Simulation summary

Crystal	Case	Method	Remark	Adsorption energy (negative if bound) [eV]
pyridine adsorbed on α-cristobalite SiO2(101) with 2.4 OSiMe3 and 2.4 OH per nm²	coverage 0.61 per nm², intact	ωB97M-V//r2SCAN+rVV10	not checked against measurements; one of several forms of this termination	-0.80